First-principles data

| Crystal | Symmetry | Case | Method | Remark | Result |
|---|---|---|---|---|---|
| Ru$_3$La$_2$Ge$_5$ | Ibam | n-type conduction | r2SCAN + spin-orbit coupling | The undoped crystal's own electrons and holes change the coefficient by 10 μV/K or more up to 10²¹ per cm³ at 300 K, up to 10²¹ at 600 K and up to 10²¹ at 900 K, and the second set's often at heavier doping and lower temperature too. Those values, of which some even have their sign reversed, hang on the overlap, and on giving electrons and holes the same relaxation time. HSE06 gives these bands no gap | peak thermoelectric power factor per relaxation time at 300 K 6.8 ×10¹⁰ W/(m K² s); peak thermoelectric power factor per relaxation time at 600 K 3.2 ×10¹⁰ W/(m K² s); peak thermoelectric power factor per relaxation time at 900 K 0.75 ×10¹⁰ W/(m K² s) |
| WMgF$_6$ | R-3 | - | r2SCAN+U and HSE06 | - | frequency of the strongest IR mode 530 1/cm; maximum IR mode intensity 1035 km/mol; total IR intensity 2417 km/mol; highest LO frequency of the IR-active modes 665 1/cm |
| GaLaSe$_2$ | Pm | - | r2SCAN+rVV10 and r2SCAN | signs depend on the cell's orientation | piezoelectric constant e$_{11}$ 0.39 C m⁻²; piezoelectric constant e$_{12}$ -0.58 C m⁻²; piezoelectric constant e$_{13}$ 0.17 C m⁻²; piezoelectric constant e$_{15}$ 0.00 C m⁻²; piezoelectric constant e$_{24}$ -0.45 C m⁻²; piezoelectric constant e$_{26}$ -0.30 C m⁻² |
| ZnInAsTe | R3m | at 300 K | r2SCAN+rVV10 | - | median phonon mean free path for heat conduction 200 nm; κ-weighted median phonon speed 2.0 km/s; median phonon scattering time for heat-carrying modes 100 ps |
| Nb$_3$CoS$_6$ | P6$_3$22 | - | r2SCAN meta-GGA | - | α$_V$/3 at 1000 K 10.3 10⁻⁶/K |
| VMnBiO$_5$ | P-1 | - | r2SCAN+U | - | average on-site IFC (Bi) 216 N/m; average on-site IFC (Mn) 133 N/m; average on-site IFC (V) 760 N/m; average on-site IFC (O) 207 N/m |
| NiNb$_4$P | P4/mcc | - | r2SCAN meta-GGA | - | electrical resistivity along the a axis at 300 K 88 μΩ cm; ρ (I ∥ c) at 300 K 52 μΩ cm |
| TeSe$_2$ | R-3m | - | r2SCAN + spin-orbit coupling | The undoped crystal's own electrons and holes change the coefficient by 10 μV/K or more up to 10¹⁹ per cm³ at 300 K, up to 10²⁰ at 600 K and up to 10²⁰ at 900 K, and the second set's often at heavier doping and lower temperature too. Those values, of which some even have their sign reversed, hang on the gap, and on giving electrons and holes the same relaxation time. r2SCAN usually makes a gap too narrow. HSE06 gives these bands a gap of 0.21 eV | Seebeck coefficient α at 300 K without doping -89 μV K⁻¹; Seebeck coefficient α at 600 K without doping -38 μV K⁻¹; Seebeck coefficient α at 900 K without doping -18 μV K⁻¹ |